Computed values

Within SevenNet-l3i5 (machine-learned potential), CuLa2LiO2S2 (space group No. 115) is found to have a formation energy of -2.29 eV per atom.
Within r2SCAN+D3(BJ), InSbSSe2 (space group No. 156) (under uniaxial strain of -0.5% in the [11-20] direction) is found to have a theoretical smallest direct gap of 0.694 eV.
Co3CuSe4S4 (space group C2/m) (+3% shear strain between [010] and [100]) was studied in PBEsol, where its density of states within about 0.4 eV of the Fermi level equals 0.543 states/eV per atom, its energy relative to the unstrained cell equals 1.225 meV/atom and its shear stress equals 0.802 GPa.
ScInPbCl6 (space group P312) was studied in SevenNet-l3i5 (machine-learned potential), where its shear modulus (Hill average) equals 4.24 GPa, its Young's modulus (Hill average) equals 11.59 GPa, its elastic constant C11 equals 26.17 GPa, its elastic constant C12 equals 18.88 GPa, its elastic constant C13 equals 9.88 GPa and its elastic constant C33 equals 13.89 GPa.
HfNi6Ge4 (space group No. 187) was studied in vdW-DF2, where its theoretical band gap equals 0.00 eV.
Ta2ScLuO8 (space group No. 3) was studied in MACE-MPA-0 (machine-learned potential), where its shear modulus (Hill average) equals 64.02 GPa, its Young's modulus (Hill average) equals 169.3 GPa, its Poisson's ratio (Hill average) equals 0.322, its longitudinal speed of sound in a polycrystal equals 5.534 km/s, its transverse speed of sound in a polycrystal equals 2.834 km/s and its elastic Debye temperature equals 409.2 K.
Sc2TiBiO6 (space group R3) was studied in LDA (remark: doubtful: it includes the strain energy of another functional's geometry), where its formation energy equals -3.02 eV per atom.
Within HSEsol, Co2Ru3 (space group No. 139) is found to have a density of states within about 0.2 eV of the Fermi level of 0.619 states/eV per atom, a spin polarisation near the Fermi level of -12.01 % and a largest spin moment on one atom of 2.155 μB.
NaRbLa2O4 (space group P-6m2) was studied in HSE06, where its theoretical smallest direct gap equals 5.289 eV.
Within PET-OMat-S (machine-learned potential), SnGe2SeTe2 (space group Cm) is found to have a formation energy of -0.21 eV per atom.
Within HSE06, Hg4ZnS2Se3 (space group No. 44) (same cell size and shape as CdHg4S2Se3) is found to have a theoretical smallest direct gap of 0.293 eV.
Within r2SCAN, MnCN2 (manganese carbodiimide) (space group No. 187) is found to have a mean electron effective mass of 1.38 electron masses.